DFT results

r2SCAN meta-GGA run on U2Ir2Sn (P4/mbm, #127) finished: U 6d contribution to N(EF) in states per eV per U atom = 0.54, U 5f contribution to N(EF) in states per eV per U atom = 2.17, Ir 5d contribution to N(EF) in states per eV per Ir atom = 0.33, Sn 5s contribution to N(EF) in states per eV per Sn atom = 0.034, Sn 5p contribution to N(EF) in states per eV per Sn atom = 0.27